DFT results

gas-phase reaction WCl5(CO) → WCl5 + CO / ωB97M(2)//PBE0-D3(BJ) (remark: this method missed its lab check; spin-orbit coupling is treated only roughly) / bond dissociation enthalpy at 298 K 40.9 kJ/mol
zinc-blende GeSi, lead on the germanium site (Pb(Ge)), ordered model, charge q = 0 / PBEsol / distance from Pb to Si (the 4 nearest Si) 2.58 Å / stretching force constant between Pb and Si (the 4 nearest Si) 7.3 eV/Å²
hexagonal SiC (P63mc, #186), 4H, (11-20)[0001] shear, all other stress components relaxed / r2SCAN / strain energy (at 1.4% shear strain) 1.1 meV/atom / strain energy (at 3.5% shear strain) 6.8 meV/atom / strain energy (at 7% shear strain) 27.2 meV/atom / strain energy (at 10.5% shear strain) 60.8 meV/atom / strain energy (at 14% shear strain) 107.2 meV/atom / strain energy (at 17.5% shear strain) 165.7 meV/atom
O–Y pair (neutral atoms, isolated), energies in the center-of-mass system, collision at zero impact parameter, lowest state found / scalar-relativistic CCSD(T) (remark: not checked against measurements) / distance of closest approach (at 1 eV) 1.328 Å / distance of closest approach (at 3 eV) 1.290 Å / distance of closest approach (at 10 eV) 1.193 Å / distance of closest approach (at 30 eV) 1.042 Å / distance of closest approach (at 100 eV) 0.840 Å / distance of closest approach (at 300 eV) 0.645 Å
ZrO2 (polar orthorhombic, No. 29) doped with Ta on 3.12% of cation sites and N on 1.56% of anion sites, fully relaxed at zero stress, one Zr31TaO63N special quasirandom structure, uniform switching path that exchanges the polar and spacer layers / HSE06 on r2SCAN+rVV10 geometries (remark: not checked against measurements; the band's highest image may be no saddle; may be too low, as this method's own top may lie elsewhere; another path to the same state is lower) / switching barrier 41.0 meV per formula unit
antiparallel bilayer of WSi2N4 in AbBcBbA CbBaBbC stacking, stacking notation starts at the bottom, capitals mark anions / r2SCAN+rVV10 (remark: not checked against measurements) / valence band maximum relative to the vacuum above (at Γ) -5.187 eV / share of the valence band maximum on layer 1 from the bottom 50 % / share of the valence band maximum on layer 2 from the bottom 50 % / conduction band minimum relative to the vacuum above (at K) -2.960 eV / share of the conduction band minimum on layer 1 from the bottom 50 % / share of the conduction band minimum on layer 2 from the bottom 50 %
a free-standing (011) film of 4 cation layers cut from polar orthorhombic (Pca21) Hf0.5Zr0.5O2, polar axis c, Hf and Zr in alternate planes, 1×2 cell, with 1 × (O²⁻ added on the positive face and O²⁻ taken off on the negative face) per 75 Å² cell, faces named by its polarization as cut / LDA on r2SCAN+rVV10 geometries (remark: not checked against measurements; the film left that phase as it relaxed, and what it became depends on the search) / excess energy per surface area (mean of both faces, relative to the crystal) 1.589 J/m² / energy relative to the bulk monoclinic (P21/c) phase 972.6 meV per cation / energy change from the bare film (per pair of charges put on the faces, negative if favorable) -3.098 eV / vacuum level at the polarization's positive face minus that at its negative face 0.67 eV
the gas-phase dissociation Rh(CO)4 → Rh(CO)3 + CO / r2SCAN-D4//ωB97X-D3(BJ) (remark: not checked against measurements) / bond dissociation energy at 0 K 1.19 eV
bare W(110), reaction HfCp(NMe2)3 → C11H22HfN3* + H* (by C-H scission; HfCp(NMe2)3 = (cyclopentadienyl)tris(dimethylamido)hafnium) at a full inhibitor layer of benzenethiol (bound by PhSH → C6H5* + S* + ½ H2; 2.0 per nm²), 1.48 nm² cell, gas at 10 Pa / transition-state theory on optB88-vdW//r2SCAN+rVV10 (remark: not checked against measurements; a product has no bond to the surface, and might desorb; with estimated vibrations) / log10 of the reverse rate constant in s⁻¹ (250 °C) 9.6
electron-impact fragmentation of SiHFClI gas into the cation SiFClI⁺ and the atomic anion H⁻ / B2GP-PLYP-D3(BJ)//ωB97X-D3(BJ) (remark: not checked against measurements) / thermochemical threshold energy at 0 K 11.04 eV
gas-phase ion-pair formation e⁻ + TiCl3(NHMe) → TiCl2(NHMe)⁺ + Cl⁻ + e⁻ / ωB97M-V//ωB97X-D3(BJ) (remark: not checked against measurements) / thermochemical threshold energy at 0 K 8.28 eV
gas-phase dissociative electron attachment e⁻ + tBuSH → CH3C(CH2)(CH3)SH + H⁻, parent molecule: tert-butanethiol / B2GP-PLYP-D3(BJ)//ωB97X-D3(BJ) (remark: not checked against measurements) / thermochemical threshold energy at 0 K 3.67 eV
gas-phase dissociative ionization e⁻ + Ni(MeCp)(allyl) → Ni(MeCp) + allyl⁺ + 2 e⁻ / ωB97M-V//ωB97X-D3(BJ) (remark: not checked against measurements) / thermochemical threshold energy at 0 K 10.92 eV
2H-MoS2:P (P63/mmc, 6.25% S-site substitution, [P] = 2.3×10²¹ cm⁻³), layered bulk crystal, periodic neutral dopants, pristine r2SCAN+rVV10 cell, no SOC / LAK on r2SCAN+rVV10 geometries (remark: not checked against measurements) / Fermi level below the valence band edge (undoped host with as many holes in jellium) 0.716 eV
one Fe atom on free-standing monolayer 1T-HfS2 with two S vacancies, one in each face and as close as they can be, at the transition state for passing through / r2SCAN+rVV10 (remark: the spin state depends on the k-mesh) / Hirshfeld moment of Fe 2.33 μB / net spin moment 0 μB
Ge_Se in a puckered GeSe single layer without substrate / r2SCAN+rVV10 / most stable charge with Fermi level in mid gap 0.00 e
m-ZrO2, fluorine-hydrogen pair (F(i)–H(i)), charge +1, spin 1/2, about C1 symmetry, nucleus: Zr with 7 O at 2.06 to 2.33 Å and 1 F at 2.25 Å, 2.23 Å from the atom with the most spin / PBEsol on HSE06 geometries / quadrupole coupling eQVzz/h of ⁹¹Zr 25.6 MHz / net spin on the atom (in its Voronoi cell) -0.002 electrons
a parallel bilayer of HfSe2 in AbC BcA stacking, sites lettered from the bottom, anions in capitals / rev-vdW-DF2 (remark: not checked against measurements; sensitive to the choice of valence shells) / energy relative to AbC AbC stacking 32.84 meV per unit cell / interlayer spacing between the facing atomic planes 3.197 Å
layered hexagonal (held flat) GaN with Gd on 16.7% of the cation sites, stress-free, one quasi-random Ga40Gd8N48 cell / LDA (remark: not checked against measurements) / lattice constant a 3.402 Å / lattice constant c 4.726 Å
CoCl2(10-14), reaction Co* + NH3(g) → Co(NH3)* at a top Co atom (originally bonded to 5 Cl), 1.49 nm² cell / HSE06-D3(BJ)//r2SCAN+rVV10 (remark: not checked against measurements) / reaction energy of the ligand's uptake -1.08 eV
low-density a-InGaZnO4 (ρ = 4.75 g/cm³), Ga atom (neighbours O at 1.84, 1.86 and 1.88 Å; H at 1.58 Å; nearest metal Ga at 3.22 Å; 1.58 Å from the defect) at an O vacancy holding one H (charge -1; as H on metal; the missing O was bonded to 2 In and 1 Ga; nearest metals Ga at 1.6 Å, In at 2.3 Å, Ga at 3.3 Å, In at 3.6 Å and In at 3.7 Å) / LAK ΔSCF on r2SCAN geometries (remark: not checked against measurements; a learned potential made the glass; metals trap two of the electrons, and in HSE06 such forms are almost never as stable as charge +1; without the cell's charged background, about 0.2 eV higher per unit of positive charge) / core-level Ga 2p binding-energy shift (relative to its element's mean in the defect-free film) -0.11 eV
Ga(NMe2)3 adsorbed on hydroxylated β-Ga2O3(010), with 5.8 terminal OH and 5.8 bridging OH per nm², coverage 0.73 per nm², reacted: GaC6H19N3 (with H from the surface, on Ga and O) / HSE06-D3//r2SCAN+rVV10 (remark: not checked against measurements; counts from the monomer, though the vapour can be largely dimers; other products may be lower) / reactive adsorption energy from the gas (negative if exothermic) -2.55 eV
C–K pair (neutral atoms, isolated), for the lowest-energy unrestricted determinant found / scalar-relativistic r2SCAN / expectation value of S² (0.35 Å apart) 0.75 / expectation value of S² (0.4 Å apart) 0.75 / expectation value of S² (0.45 Å apart) 0.75 / expectation value of S² (0.5 Å apart) 0.75 / expectation value of S² (0.6 Å apart) 0.76 / expectation value of S² (0.7 Å apart) 0.75
gas-phase reaction Sn(iBu)Cl3 → SnHCl3 + Me2C=CH2 / CCSD(T)//PBE0-D3(BJ) (remark: not checked against measurements) / reaction enthalpy at 298 K 120.2 kJ/mol